Pt<sub>3</sub>SnS<sub>3</sub>Se<sub>5</sub> (No. 6), -1% (001) biaxial strain by r2SCAN+D3(BJ) -> longest Pt bond length in the first coordination shell 2.515 Å, relative change in the (001) interplanar spacing 1.737 %
Pt<sub>6</sub>Sr<sub>2</sub>Si (No. 12), [100] axis strained uniaxially by -1.5% by DFT-r2SCAN -> longest Pt bond length in the first coordination shell 3.189 Å, average transverse strain 0.491 %
Pt<sub>2</sub>SnTiS<sub>8</sub> (No. 12), [001] axis strained uniaxially by +1.6% by DFT-r2SCAN -> longest Pt bond length in the first coordination shell 2.410 Å, average transverse strain -0.354 %
Pt<sub>4</sub>Mg<sub>2</sub>B (No. 65), -3% (001) biaxial strain by DFT-r2SCAN -> longest Pt bond length in the first coordination shell 2.151 Å, relative change in the (001) interplanar spacing 2.214 %
C<sub>4</sub>H<sub>16</sub>Cl<sub>6</sub>N<sub>2</sub>Pt (No. 71) by r2SCAN+D3(BJ) -> longest Pt bond length in the first coordination shell 2.341 Å
Ni<sub>3</sub>PtCo<sub>4</sub> (No. 12), -0.75% (100) biaxial strain by DFT-PBEsol -> longest Pt bond length in the first coordination shell 2.568 Å, relative change in the (100) interplanar spacing 0.465 %
Ni<sub>3</sub>PtGe<sub>4</sub> (No. 6), [010] axis strained uniaxially by +3% by DFT-r2SCAN -> longest Pt bond length in the first coordination shell 2.920 Å, average transverse strain -1.068 %
Cu₂PtPdO₄ (P2/m), uniaxial strain ε = -2% along [001] by DFT-r2SCAN -> longest Pt bond length in the first coordination shell 1.918 Å, average transverse strain 1.074 %
Co4Ni5Pt (Amm2) by DFT-PBEsol -> longest Pt bond length in the first coordination shell 2.574 Å
ordered PtSe<sub>1.8</sub>Te<sub>0.2</sub> (No. 8), [001] axis strained uniaxially by -1.2% by r2SCAN+D3(BJ) -> longest Pt bond length in the first coordination shell 2.646 Å, average transverse strain 0.447 %
Ni<sub>2</sub>PdPt<sub>2</sub>Co<sub>3</sub> (No. 47), [001] axis strained uniaxially by -1.2% by DFT-r2SCAN -> longest Pt bond length in the first coordination shell 2.680 Å, average transverse strain 0.426 %
PtIrRuMo<sub>3</sub> (No. 38), [001] axis strained uniaxially by -2.4% by DFT-r2SCAN -> longest Pt bond length in the first coordination shell 2.797 Å, average transverse strain 0.815 %
TiNiSi-type PtTiGe by DFT-r2SCAN -> longest Pt bond length in the first coordination shell 3.089 Å
Al<sub>4</sub>Pt<sub>3</sub>Ni<sub>3</sub>Co<sub>2</sub> (No. 6), at 15 gigapascals by DFT-r2SCAN -> longest Pt bond length in the first coordination shell 2.751 Å, volume change -6.962 %